Calculated properties

Formula; Symmetry; Case; Functional; Remark; Magnetic moment [μB/atom]
trigonal FeCrCN; #156; -0.8% (0001) biaxial strain; LDA; -; 0.59
NiCoO4; -; two-dimensional crystal, uniaxially strained by +2% along a shortest lattice vector, transverse dimensions unchanged; HSE06; -; 0.17
CsCl-type ZrCu; -; -1.5% (111) biaxial strain; revPBE; -; 0.19
rock-salt MnTe; -; -; HSE06; not the ground state; 2.50